Simulation summary

| Compound | Space group | Theory | Result |
|---|---|---|---|
| CsTaSe$_6$ | C2, #5 | r2SCAN+rVV10 | energy of formation -0.7 eV/atom |
| MnNiP | P-62m | LDA | net moment 0.0 μB/atom |
| LiLuGeO4 | Cmcm | r²SCAN | energy of formation -2.7 eV/atom |
| Ba$_3$InO$_3$N | Pmn2$_1$, #31 | r2SCAN+rVV10 | density 6.16 g/cm³; cohesive energy 4.84 eV/atom |
| YAuPb | F$\bar{4}$3m, #216 | r²SCAN | density 10.43 g/cm³; energy above competing phases -108 meV/atom; cohesive energy 4.28 eV/atom; states at Fermi level 0.03 per eV per atom |
| BiScO$_3$ | Pnma, #62 | r2SCANh | net moment 0.0 μB/atom |
| CsAu(SeO4)2 | C2/m | HSE06 | theoretical band gap 3.2 eV |
| BaTe$_3$ | P$\bar{4}$2$_1$m, #113 | HSEsol | theoretical least direct gap 1.55 eV; density 6.37 g/cm³; energy above competing phases -8 meV/atom |
| LiSrBi | P6$_3$/mmc, #194 | HSE06 | energy of formation -1.0 eV/atom |
| NaScTe$_2$ | R$\bar{3}$m, #166 | r2SCAN+rVV10 | volume 28 Å³/atom |
| Y$_2$O$_2$(CN$_2$) | P$\bar{3}$m1, #164 | GGA-PBE | theoretical least direct gap 4.01 eV |
| NbON | Pmmn | r2SCAN+rVV10 | net moment 0.0 μB/atom |
| PaPtGe | P6$_3$/mmc, #194 | r²SCAN | volume 20 Å³/atom |
| KAgF$_6$ | R$\bar{3}$, #148 | HSE06 | theoretical band gap 3.6 eV |
| NpCoSi$_2$ | Cmcm, #63 | r²SCAN | largest atomic moment 3.49 μB; magnetisation 0.00 T; size of the spin polarisation at Fermi level 0.0 %; lead of parallel spins over the best other order -57 meV per magnetic atom |
| YSc$_2$Te$_2$Br$_5$ | P$\bar{1}$, #2 | r2SCAN+D4 | density 4.01 g/cm³; energy above competing phases 32 meV/atom |